Computed values

Crystal	Case	Functional	Remark	Core-level Pt 4f7/2 binding energy (from the Fermi level, calibrated to one measured line) [eV]	Core-level Pt 4f7/2 binding-energy shift (relative to the substrate's own line) [eV]	Initial-state part of the Pt 4f7/2 shift (relative to the substrate's own line) [eV]	Final-state (screening) part of the Pt 4f7/2 shift (relative to the substrate's own line) [eV]
bare Pt(111)	surface Pt atom (bonded to 9 Pt, and to 2 C of the adsorbate; 0.2 Å above the adsorbate-free surface's top heavy atom) beside intact adsorbed hexafluoroacetylacetone (enol), coverage 0.94 per nm²	r2SCAN ΔSCF on r2SCAN+rVV10 geometries	its lab check passed, but had no case like this	71.62	0.56	0.23	0.33